Calculations on ZnV3O8 (space group Cm) with r²SCAN+U yield a me* of 4.60 mₑ.
Calculations on Ti4RhIr2 (space group R-3m) with DFT-r2SCAN yield a partial DOS of Ti 3d states at EF per eV and Ti atom of 0.72, a partial DOS of Rh 4d states at EF per eV and Rh atom of 0.25 and a partial DOS of Ir 5d states at EF per eV and Ir atom of 0.13.
With r²SCAN+U+rVV10, we obtain for Rb2MnCl4 (space group I4/mmm) a total magnetic moment per atom of 0.00 μB per atom.
With DFT-r2SCAN, we obtain for Y2Zn (space group I4/mmm) a small-sphere absorption in water over the 400–700 nm range of 20 μm²/μm³ and a small-sphere absorption in water over the 700–1350 nm range of 6.3 μm²/μm³.
Calculations on VF3·3H2O (space group R3m) with r²SCAN+U+rVV10 yield a maximum integrated spin magnetization within an atomic sphere of 1.53 μ_B.
Calculations on Pd5Pt (space group P-6m2) with DFT-r2SCAN yield a distance between nearest palladium atoms of 2.74 angstrom and a distance between nearest platinum atoms of 2.74 angstrom.
With DFT-HSE06, we obtain for La6IrTe5 (space group C2/m) a calculated bandgap of 0.00 eV.
Calculations on NiSn2 (space group P-1) with DFT-r2SCAN yield a partial DOS of Ni 3d states at EF per eV and Ni atom of 0.46, a partial DOS of Sn 5s states at EF per eV and Sn atom of 0.092 and a partial DOS of Sn 5p states at EF per eV and Sn atom of 0.36.
Calculations on Mg2ZrGa (space group P4/mmm) with DFT-r2SCAN yield a shear modulus of elasticity of 52.7 GPa, a Young's modulus of 128 GPa, a ν of 0.22, a density of 4.47 g/cm^3, a hydrostatic bulk modulus of 75.4 GPa and a universal anisotropy index (5G_V/GR + KV/KR − 6) of 0.76.
With DFT-r2SCAN, we obtain for ZnIn9Bi2 (space group P4/mmm) a partial DOS of Zn 3d states at EF per eV and Zn atom of 0.008, a partial DOS of In 5s states at EF per eV and In atom of 0.13, a partial DOS of In 5p states at EF per eV and In atom of 0.29, a partial DOS of Bi 6s states at EF per eV and Bi atom of 0.034 and a partial DOS of Bi 6p states at EF per eV and Bi atom of 0.62.
With DFT-r2SCAN, we obtain for CaPtInGa (space group C2/m) an Im ε_inter at ħω = 0.5 eV of 50, an Im ε_inter at ħω = 0.75 eV of 26, an Im ε_inter at ħω = 1 eV of 25, an Im ε_inter at ħω = 1.25 eV of 24, an Im ε_inter at ħω = 1.5 eV of 20 and an Im ε_inter at ħω = 2 eV of 16.
With r²SCAN+U+rVV10, we obtain for RbVBr3 (space group P63/mmc) a n(Rb 4p) per atom summed over filled states of 6.0, an occupied Rb 4p band centre relative to the VBM of -10.80 eV, a n(V 3d) per atom summed over filled states of 3.7, an occupied V 3d band centre relative to the VBM of -0.91 eV, a n(Br 4p) per atom summed over filled states of 5.6 and an occupied Br 4p band centre relative to the VBM of -2.95 eV.